Crystal & Symmetry & Case & Theory & Remark & Result \\
\hline
Br-terminated Si(001)-(2×1) & - & neutral C atom on Si's site, 2.36 nm² cell & r²SCAN+rVV10 & this method missed its lab check & segregation energy to the 6th atomic layer from the 9th (negative = energetically favored) -0.03 eV \\
rutile germanium dioxide & P4$_2$/mnm, no. 136 & vacancy on O's site, charge +2, no free-carrier scattering, 1e20 defects/cm³, averaged over directions & HSE06 (partly with r²SCAN force constants) + T-matrix and Boltzmann transport & the same calculation in r2SCAN missed its lab check on dopants that give free carriers; the defect's scattering is probably a little low; a lower structure may have been missed; this charge state may not be the stable one & k$_L$ (T = 200 K) 64.9 W m-1 K-1; k$_L$ (T = 400 K) 30.6 W m-1 K-1; k$_L$ (T = 600 K) 20.3 W m-1 K-1 \\
B4 zinc oxide & - & Mn$_{Zn}$, charge +2, spin 3/2, about Cs symmetry & HSE06 & - & total manganese spin population 2.87 electrons; total oxygen spin population 0.09 electrons; total zinc spin population 0.04 electrons \\
otherwise H-covered Ge(001)-2×1, with its top layer of Si & - & gain peak (mostly the antisymmetric stretch of H bonded to two Si) in the infrared difference spectrum (after less before, reacting groups only, field normal to the surface, 20 cm-1 line width) of the step Cl* + H* → HCl(g) (with both atoms from the first of two neighbouring top atoms that aren't dimerised (SiH-Cl and SiH-H); each site atom also has an outer H), 2.6 nm² cell & r²SCAN+rVV10 & not checked against measurements; this method's intensities are noisy on Si and Ge, and weak ones by twofold or more; the product may have lower forms & ΔI$_{IR}$ gained per cell (equal-height single line) 1.9 km/mol \\
Ti(CH$_3$CH(CH$_2$)CH$_3$)Br$_3$* → TiBr$_3$* + CH$_3$CH(CH$_2$)CH$_3$* on the Al-terminated γ-TiAl(110) surface & - & - & harmonic transition-state theory on optB88-vdW//rev-vdW-DF2 & the same calculation in rev-vdW-DF2 missed its lab check on barriers & base-10 logarithm of the forward reaction rate constant in s⁻¹ at 200 °C 8.8; base-10 logarithm of the forward reaction rate constant in s⁻¹ at 300 °C 9.5; base-10 logarithm of the forward reaction rate constant in s⁻¹ at 400 °C 10.0; lg(k$_{rev}$/s⁻¹) at 300 °C, site-normalised, unit coverages 9.8 \\
amorphous oxide of In and Ga in the atomic ratio 3:1 & - & In atom (bonded to 6 O; 2.91 Å from the defect) at interstitial H (charge +1; as a hydroxyl; nearest metals In at 2.5 Å, In at 2.6 Å, In at 2.8 Å, In at 2.9 Å and In at 2.9 Å) & r2SCAN & not checked against measurements; a learned potential made the glass; without the cell's charged background, about 0.2 eV higher per unit of positive charge; with the core hole its sign may differ & initial-state indium 1s core-electron binding energy minus its mean value in the film without defects -0.09 eV; initial-state contribution to the In 1s binding energy shift, referenced to the same atom with no defect present 0.40 eV \\
a free-standing (-111) film of 5 cation layers cut from monoclinic (P21/c) HfO2 & - & with 3 HCl taken up on each face per 44 Å² cell & LDA on r²SCAN+rVV10 geometries & not checked against measurements & γ$_{surf}$ (mean of both faces, relative to the crystal and free HCl at 0 K) -0.51 J/m²; total energy referenced to the bulk monoclinic (P21/c) crystal and isolated HCl molecules at T = 0 K -137.8 meV per cation; adsorption energy per HCl relative to the bare film (negative if favorable) -1.725 eV \\
near-interface Ga_In plus H in an a-HfO$_2$/a-In$_2$O$_3$ stack & - & 3.1 Å into the amorphous In2O3 from interface 1 & HSE06 & one site in one model & net spin magnetic moment in charge state +3 0.00 μB \\
gold & Fm$\bar{3}$m, no. 225 & in shear on (110) along [1-10], other stresses relaxed & PBEsol & not checked against measurements; so low a stress is rough, and there may be a later peak & engineering shear strain at peak shear stress 14 % \\
substitutional F on one Al site 5.8 Å below the Al-terminated RuAl(100) surface & - & - & BEEF-vdW on rescaled rev-vdW-DF2 geometries & the same calculation in rev-vdW-DF2 missed its lab check on pure metals & incorporation energy of F in place of Al (F supplied by gaseous HF minus ½ H$_2$, displaced atom going to crystalline Al) 5.79 eV \\
gaseous HfF3(NHMe2) & - & name: (dimethylamine)trifluorohafnium & ωB97M-V//ωB97X-D3(BJ) & not checked against measurements & AEA 0.52 eV \\
clean (0001) surface of ruthenium & - & reaction Ru(tmm)(CO)3 → C7H5O3Ru* + H* (by C-H scission; Ru(tmm)(CO)3 = tricarbonyl(trimethylenemethane)ruthenium) at a full inhibitor layer of ethanol (bound by EtOH → C2H5O* + ½ H2; 5.7 per nm²), 1.57 nm² cell & r²SCAN+rVV10 & not checked against measurements; the inhibitors move aside, over an unknown barrier & ΔE$_r$ for forming the adsorbed products from the non-interacting reactants 0.02 eV \\
p(2×2)-O/Ir(111) (0.25 ML, fcc hollow) & - & Cl atom (in Cl3Si; bonded to Si, and to Ir of the surface) of reacted SiCl4 (split into Cl3Si (on Ir and O) and Cl (on Ir)), coverage 0.98 per nm² & r²SCAN ΔSCF on r²SCAN+rVV10 geometries & its lab check passed, but had no case like this; other products may be lower & Fermi-referenced Cl 2p3/2 XPS binding energy calibrated to a single measured peak 199.36 eV \\
He–Ir pair (neutral atoms, isolated) & - & lowest electronic state found, relative to the separate atoms & scalar-relativistic Hartree-Fock & not checked against measurements; lacks spin-orbit coupling, which matters here & pair potential V(r) at r = 1.2 Å 7.216 eV; pair potential V(r) at r = 1.3 Å 4.800 eV; pair potential V(r) at r = 1.4 Å 3.412 eV; pair potential V(r) at r = 1.5 Å 2.475 eV; pair potential V(r) at r = 1.6 Å 1.792 eV; pair potential V(r) at r = 1.8 Å 1.080 eV \\
substitutional N at the O site in a-InGaZnO with In:Ga:Zn = 3:2:1 & - & at an O site originally bonded to Ga at 1.98 Å, Ga at 2.11 Å, In at 2.12 Å, In at 2.19 Å & r2SCAN & a learned potential made the glass; not checked against measurements, and a related check on crystals missed; a single hole may be bound too weakly; one site in one model & (+1/0) donor level below the conduction band 1.06 eV; (0/−1) acceptor level below the conduction band 0.68 eV; (+1/0) donor level above the valence band 0.26 eV; (0/−1) acceptor level above the valence band 0.64 eV \\
bcc Mo(001) / 4 atomic planes of rock-salt TiN(001) / bcc Mo(001) junction & - & listed from the bottom up, strained by up to 2.6%, close-packed rows parallel & PBEsol & the same calculation in r2SCAN missed its lab check; an idealized interface & work of adhesion W$_{ad}$ of the interface between TiN and the top Mo layer 5.06 J/m² \\